DFT results

formula; system; theory; remark; result
a-Si3N4 with 4.3 NH2/nm² and 4.3 NH/nm²; "reaction N-[C3H7Cl2Si]* + Hf(NMe2)4 → N-Hf(NMe2)3* + [C3H7Cl2Si]NMe2 (Hf(NMe2)4 = tetrakis(dimethylamido)hafnium) at a full inhibitor layer of trichloro(propyl)silane (bound by Si(nPr)Cl3 + H* → SiC3H7Cl2* + HCl; 2.6 per nm²), at a gas pressure of 10 Pa, in a 1.16 nm² simulation cell"; transition-state theory on HSE06-D3(BJ)//r2SCAN+rVV10; "not checked against measurements; from a constrained structure, not a true saddle; its edge-sharing tetrahedra may be unusually reactive; one patch of a glass that a learned potential made; the slab has a lower form; with estimated vibrations"; common logarithm of the forward reaction rate coefficient (per second, from the adsorbed state) at 250 °C -48.4
intermediate in the aqueous oxidation of the Ge-Si bond of GeH2(SiH3)-SiH3 (a cluster model of SiGe) by HO2⁻; "6 further explicit waters, etchant at 1 mol/L, multistep oxidation; at this point: with the bond whole"; B3LYP-D4/C-PCM; -; distance between the central Ge and the leaving Si 2.559 Å